Simulation summary

Q: What does LAK give for the (110) surface of half-Heusler ZrPdGe (space group F-43m) (10.8 Å film)?
A: The IP is 4.01 eV.

Task: estimate the rVV10 result for a sheet of In2S3 (space group Cm) (3 layers) (remark: doubtful).
Answer: IP 6.44 eV

Q: What does DFT-PBEsol give for the (100) surface of Cd2Hg3Te5 (space group Imm2) (6.9 Å film)?
A: The IP is 5.01 eV.

Q: What does r2SCAN+D3(BJ) give for the (11-20) surface plane of ordered Mg₀.₄Cd₀.₆S₀.₆Te₀.₄ (space group No. 160) (6.4 Å thick film)?
A: The IP is 5.78 eV.

Task: estimate the HISS result for an atomically thin sheet of ordered In₀.₇₅Ga₀.₂₅Te₀.₁₂₅Se₀.₈₇₅ (remark: doubtful).
Answer: IP 6.49 eV

Task: estimate the r2SCAN+rVV10 result for the (11-20) surface of KZnP (space group P63/mmc) (8.1 Å film).
Answer: IP 3.95 eV

Q: What does DFT-PBEsol give for the (010) surface of LiAlSe2 (space group Pna21) (16.5 Å film)?
A: The IP is 6.22 eV.

Q: What does DFT-HSE06 give for the (100) surface plane of RbCl₂ (space group No. 139) (4.5 Å thick film)?
A: The IP is 7.00 eV.